Formula & Symmetry & Case & Theory & Remark & Result & experiment \\
\hline
bare Mo(110) surface & - & ordered monolayer of the amine C10H6F17N (R-NH2 → RNH2*, R = 1H,1H,2H,2H-perfluorodecyl), 3.58 molecules per nm², 1 per cell & rev-vdW-DF2 & this kind of calculation missed its lab check & height of the monolayer's topmost atom above that of the uncoated surface, excluding hydrogen atoms 14.4 Å & - \\
surface reaction SiF2CH3_ads → CH3_ads + SiF2_ads on CoSi2(111), Si termination & - & - & rev-vdW-DF2 & - & C-Si bond length in the transition state (breaking bond) 2.18 Å; ν_imag of the transition state (magnitude, slab frozen) 152 cm-1; transition-state net Bader charge of the adsorbate -0.23 e; zero-point energy correction to the forward activation energy -0.02 eV & - \\
Zr3Al & Pm-3m & - & RPBE & - & unit-cell parameter a 4.414 Å & a = 4.372 Å (Cu3Au type) \\
TiO2 (anatase, 8 f.u.) with 2 of the Ti sites occupied by Al and 1 of the O sites vacant & - & lowest arrangement found, (101) film at +2% biaxial strain, space group P-1 & GGA-PBEsol & not checked against measurements; for one orientation of the dopants & wavenumber of the lowest-lying optic mode at the Brillouin-zone centre (23-atom cell, no LO–TO splitting) 63 cm-1; maximum zone-center optical frequency ω_max for the 23-atom cell excluding LO-TO splitting 920 cm-1 & - \\
GaN & - & B_{Ga}, charge +1, spin 1/2, about C3v symmetry, nucleus: Ga with 4 N at 1.95 Å, 4.35 Å from the atom with the most spin, mean of 6 alike & HSE06 hybrid DFT & - & nuclear quadrupole coupling constant (NQCC) of gallium-69 1.35 MHz; η 0.41; net spin within the atom's Voronoi cell 0.001 electrons; atomic d spin population ρd (PAW sphere) 0.001 electrons & - \\
amorphous In-Ga-Zn oxide (In:Ga:Zn = 3:1:1) & - & O atom (neighbours In at 2.06 Å (which has 7 O), In at 2.09 Å (6 O), In at 2.15 Å (5 O)), defect-free, quenched sample 1, 1 eV broadening, energy scale calibrated to ZnO's measured peak & r2SCAN with half a core hole & not checked against measurements; a learned potential made the glass & oxygen K-edge photoabsorption cross section at peak 1 of 4 1.07 Mb; absolute height of the 2nd of 4 peaks in the oxygen K-edge absorption spectrum 0.76 Mb; oxygen K-edge X-ray absorption cross section at peak 3 of 4 0.91 Mb; σ_peak (O K-edge, peak 4 of 4) 0.42 Mb & - \\
PF3 adsorbed on Ir(111) precovered with 5.0 P per nm² & - & 1.61 nm² cell & r2SCAN+rVV10//rev-vdW-DF2 & the same calculation in rev-vdW-DF2 missed its lab check on clean surfaces; the surface itself rearranges; the layer rearranges into a higher form than its reference, and a lower one may exist & adsorption energy (negative values indicate binding) -1.88 eV & - \\
N-substituted SrHfO3 perovskite (2 N replacing O, 1 O vacancy, 8-f.u. cell) & - & lowest arrangement found, stress-free, space group P1, pseudocubic axes a ≤ b ≤ c & DFT-LDA & the same calculation in PBEsol on the r2SCAN+rVV10 structure missed its lab check & optical dielectric constant along the a axis 4.55; high-frequency relative permittivity ε∞ in the b direction 4.74; high-frequency relative permittivity parallel to the c axis 4.81 & - \\
CH3OH(ads) → CH3(ads) + OH(ads) on Ru(10-11) & - & - & optB88-vdW//rev-vdW-DF2 & not checked against measurements & energy change of the surface reaction, each species adsorbed on its own -1.20 eV & - \\
clean Co(0001) surface & - & tetrakis(dimethylamido)hafnium adsorbed on a full inhibitor layer of (dimethylamino)trimethylsilane (bound by SiMe3(NMe2) → SiC5H14N* + ½ H2; 2.0 per nm²), 1.47 nm² cell & transition-state theory on rev-vdW-DF2//r2SCAN+rVV10 & not checked against measurements; with estimated vibrations & log10(k_des/s⁻¹) for molecular desorption at 150 °C 11.8 & - \\
zinc blende GaN co-doped with 12.5% Ca and 12.5% Si on the cation sites & - & stress-free, one quasi-random Ga36Ca6Si6N48 cell & r2SCAN+rVV10 & not checked against measurements & E − Ewz -4.1 meV per formula unit & - \\
a-SiO2 (4.1 OH/nm²) & - & reaction [C2F3O2]* + Mo(CO)6 → [C2F3O2]Mo(CO)5* + CO at a full inhibitor layer of CF3COOH (bound by CF3COOH + OH* → C2O2F3* + H2O; 3.4 per nm²), less one molecule per cell,, 1.45 nm² cell, gas at 10 Pa & transition-state theory on r2SCAN+rVV10 & not checked against measurements; an unconfirmed saddle; one patch of a glass that a learned potential made; the separated products may be too high; the slab has a lower form; with estimated vibrations & log10 of the site-normalized net reaction rate in s⁻¹ at 150 °C, with competing channels neglected -10.5; log10 of the site-normalized net reaction rate in s⁻¹ at 250 °C, with competing channels neglected -8.4; log10 of the site-normalized net reaction rate in s⁻¹ at 350 °C, with competing channels neglected -7.0 & - \\
oxygen vacancy (V_O) in amorphous indium gallium zinc oxide with In:Ga:Zn = 5:1:6 & - & 162-atom sample no. 6 & r2SCAN meta-GGA & a learned potential made the glass; not checked against measurements & mean energy over all O sites relative to the most stable form found, charge +2, each only locally relaxed 1.31 eV; SD of the energy distribution over all O sites, charge +2, each site only locally relaxed 0.57 eV & - \\
bare Cu(100) surface & - & ordered monolayer of the amine C18H39N (R-NH2 → RNH2*, R = octadecyl), 4.51 molecules per nm², 2 per cell & r2SCAN+rVV10 on rev-vdW-DF2 geometries & this kind of calculation missed its lab check; such changes were mostly too negative & ΔΦ -2.73 eV & - \\
adsorbed HfCl4 on bare Ni(111) & - & coverage 1.20 per nm², intact & vdW-DF2 & - & shortest Hf_ads–Ni_surf bond distance 2.54 Å & - \\
Ga2O3 in the amorphous state & - & O atom (bonded to 3 Ga; 2.61 Å from the defect) at an O vacancy holding one H (charge -1; as H on metal; the missing O was bonded to 3 Ga; nearest metals Ga at 1.3 Å, Ga at 1.6 Å, Ga at 2.6 Å, Ga at 3.5 Å and Ga at 3.5 Å) & r2SCAN meta-GGA & not checked against measurements; a learned potential made the glass; metals trap two of the electrons, and in HSE06 such forms are almost never as stable as charge +1; without the cell's charged background, about 0.2 eV higher per unit of positive charge; with the core hole its sign may differ & initial-state contribution to the O 1s binding energy shift from the average over O atoms in the defect-free film -0.14 eV; change in the atom's initial-state O 1s binding energy on introducing the defect -0.16 eV & - \\